First-principles data

Calculations on the Cl_{O}–O_{i} center in alpha-Al2O3 (R-3c) (charge state -1) with r2SCAN (remark: such values missed their lab check, which had only other elements) yield an initial-state Al 2p core-level shift ΔE_B with respect to the perfect crystal for the atom at 1.6 Å from the defect centre of -0.18 eV, an initial-state Al 2p core-level shift ΔE_B with respect to the perfect crystal for the atom at 1.8 Å from the defect centre of -0.29 eV, an initial-state Al 2p core-level shift ΔE_B with respect to the perfect crystal for the atom at 2.0 Å from the defect centre of -0.17 eV, an initial-state Al 2p core-level shift ΔE_B with respect to the perfect crystal for the atom at 2.1 Å from the defect centre of -0.22 eV, an initial-state Al 2p core-level shift ΔE_B with respect to the perfect crystal for the atom at 3.1 Å from the defect centre of -0.35 eV and an initial-state Al 2p core-level shift ΔE_B with respect to the perfect crystal for the atom at 3.7 Å from the defect centre of -0.37 eV.